First-principles data

* elemental silicon-I, B–Mn defect pair (B<sub>Si</sub>–Mn<sub>i</sub>), global-minimum configuration found for each charge state: hybrid DFT (HSE06) formation energy change ΔE<sub>form</sub> of the defect in charge state 0 for a -1.5% hydrostatic change in cell volume -96 meV, formation energy change ΔE<sub>form</sub> of the defect in charge state 0 for a +1.5% hydrostatic change in cell volume 91 meV, E<sub>f</sub>(ε) − E<sub>f</sub>(0) for charge state q = 0, biaxial strain ε = -2% in the (001) plane, most favorable orientation -192 meV, E<sub>f</sub>(ε) − E<sub>f</sub>(0) for charge state q = 0, biaxial strain ε = +2% in the (001) plane, most favorable orientation 117 meV, E<sub>form</sub>(ε = -1%) − E<sub>form</sub>(ε = 0), uniaxial σ ∥ [110], q = 0, lowest-energy orientation -51 meV, E<sub>form</sub>(ε = +1%) − E<sub>form</sub>(ε = 0), uniaxial σ ∥ [110], q = 0, lowest-energy orientation 17 meV
* (100) facet of HfN, Hf/N-terminated, with adsorbed CN, 1.03 nm² surface supercell: r2SCAN+rVV10//rev-vdW-DF2 (remark: not checked against measurements) average formation energy per adsorbate at a coverage of 1.0 nm⁻², relative to gas-phase CH<sub>4</sub>, NH<sub>3</sub> and H<sub>2</sub> 1.41 eV, average formation energy per adsorbate at a coverage of 2.9 nm⁻², relative to gas-phase CH<sub>4</sub>, NH<sub>3</sub> and H<sub>2</sub> 1.49 eV, average formation energy per adsorbate at a coverage of 3.9 nm⁻², relative to gas-phase CH<sub>4</sub>, NH<sub>3</sub> and H<sub>2</sub> 1.53 eV, average formation energy per adsorbate at a coverage of 4.9 nm⁻², relative to gas-phase CH<sub>4</sub>, NH<sub>3</sub> and H<sub>2</sub> 1.59 eV, average formation energy per adsorbate at a coverage of 5.8 nm⁻², relative to gas-phase CH<sub>4</sub>, NH<sub>3</sub> and H<sub>2</sub> 1.67 eV, average formation energy per adsorbate at a coverage of 6.8 nm⁻², relative to gas-phase CH<sub>4</sub>, NH<sub>3</sub> and H<sub>2</sub> 1.81 eV